First-principles data

## hexagonal rubidium magnesium trifluoride (P63/mmc, #194), Ho_Mg, crystallographic site 2a located at 0, 0, 0
r2SCAN with HSE06 band edges results
N_unpaired (excluding 4f, q = +1): 0.00
N_unpaired (excluding 4f, q = 0): 1

## gittinsite (ZrCaSi2O7), Tm_Ca
r2SCAN with HSE06 band edges results
remark: further charges may be stable
N_unpaired (excluding 4f, q = +1): 0.00
N_unpaired (excluding 4f, q = 0): 1